hexagonal WNbS4 (P-6m2), +1% biaxial strain in the (0001) plane by LDA → average DOS within approximately ±0.2 eV of the Fermi level 0.423 states/eV per atom, strain energy 2.921 meV/atom, mean in-plane stress (negative in compression) 2.741 GPa
trigonal ordered Mg0.5Cd0.5 (P3m1), +4.5% biaxial strain in the (0001) plane by PBE+SOC (remark: doubtful: the k-mesh, or the interpolation on it, may be too coarse) → average DOS within approximately ±0.2 eV of the Fermi level 0.400 states/eV per atom
tetragonal Fe2SrP2 (I4/mmm), at 2.5 GPa by PBE → average DOS within approximately ±0.2 eV of the Fermi level 0.458 states/eV per atom
Ni3Cu3Sn2 (P-6m2), +3% shear strain between [11-20] and [1-100] by LDA → average DOS within approximately ±0.2 eV of the Fermi level 0.513 states/eV per atom, strain energy 1.863 meV/atom, stress in shear 1.548 GPa
ZnCd3O4 (I4mm) by r2SCAN+rVV10 → average DOS within approximately ±0.2 eV of the Fermi level 0.083 states/eV per atom
rhombohedral Al2MnB6 (R-3m) by r2SCAN → average DOS within approximately ±0.2 eV of the Fermi level 0.199 states/eV per atom, near-E_F spin polarization -11.48 %, largest local spin magnetic moment μ_spin 3.324 μB
trigonal PbGe2C (P3m1), -1% biaxial strain in the (0001) plane by rev-vdW-DF2 → average DOS within approximately ±0.2 eV of the Fermi level 0.454 states/eV per atom, mean Fermi speed 5.551 10⁵ m/s, mean in-plane stress (negative in compression) -2.041 GPa
trigonal NbMnP2 (P-3m1), at 3 GPa by AM05 → average DOS within approximately ±0.2 eV of the Fermi level 0.559 states/eV per atom, mean Fermi speed 3.284 10⁵ m/s, near-E_F spin polarization -2.56 %, largest local spin magnetic moment μ_spin 1.639 μB
orthorhombic ordered In0.75Ga0.25Te (Cmmm) by PBE → average DOS within approximately ±0.2 eV of the Fermi level 0.429 states/eV per atom
PbSnPBi (R3m) by r2SCAN → average DOS within approximately ±0.2 eV of the Fermi level 0.387 states/eV per atom, mean Fermi speed 7.408 10⁵ m/s
rhombohedral WNb (R-3m) by PBEsol → average DOS within approximately ±0.2 eV of the Fermi level 1.127 states/eV per atom, energy relative to the Cmmm phase 482.7 meV/atom
hexagonal CuSc2SiN4 (P-6m2) by PBE → average DOS within approximately ±0.2 eV of the Fermi level 0.481 states/eV per atom